Computed values

We ran LAK on FeAl2Cd4 (C2/m) and found that its reflectance at 589 nm is 66.51 %, its refractive index at 589 nm is 3.179, its extinction coefficient at 589 nm is 4.529, its refractive index at 193 nm is 0.428 and its extinction coefficient at 193 nm is 1.956.
We ran MS2 on a neutral P-on-As antisite (site 4 of 4) in InGa6P3As4 (P1) (28-atom cell) and found that its calculated widest gap near the Fermi level is 1.171 eV and its calculated gap between filled and empty levels is 1.171 eV.
When the (100) surface plane of Ba4AsBr5 (Immm) (7.3 Å film) is calculated with PBEsol, the work function is 2.97 eV.
We ran HSE06 on Zn substituting for Ga (site 1 of 2) in Ga2Al3P3Sb2 (Cm) (1 in 6) (remark: doubtful: it includes the strain energy of another functional's geometry) and found that its substitution energy is 0.65 eV.
When Au3Ag7 (C2/m) is calculated with PBEsol, the elastic Debye temperature is 212.4 K.
We ran r2SCAN on the (10-10) surface plane of silver(I) fluoride (AgF) (P63/mmc) (5.3 Å film) (remark: doubtful: the cell's symmetry or starting geometry may have kept it from a lower structure) and found that its surface energy is 0.42 J/m².
When a neutral Si-site vacancy in CaGa2SiN4 (I-42m) (32-atom cell, from the pure elements) is calculated with PBEsol, the formation energy is 11.66 eV.
When the (100) surface plane of YCo2Ga2 (I4/mmm) (6.0 Å film) is calculated with r2SCAN, the calculated band gap is 0.00 eV.
We ran EAM (force field) on Fe3CoNi (R3m) (remark: not the ground state) and found that its elastic constant C44 is 38.06 GPa, its Poisson's ratio (Hill average) is 0.365, its longitudinal speed of sound in a polycrystal is 4.833 km/s, its transverse speed of sound in a polycrystal is 2.225 km/s and its elastic Debye temperature is 332.0 K.
We ran PBEsol on the (101) surface plane of CaZr4Zn5 (P4/mmm) (9.9 Å film) and found that its work function is 3.76 eV.
We ran PBEsol on Sb substituting for Ge in Y5Ge3 (P63/mcm) (1 in 12) and found that its substitution energy is -0.39 eV.
We ran HSE06 on a neutral Pt-on-Hf antisite in La2HfZrPt2 (C2/c) (24-atom cell) and found that its density of states within about 0.4 eV of the Fermi level is 0.775 states/eV per atom.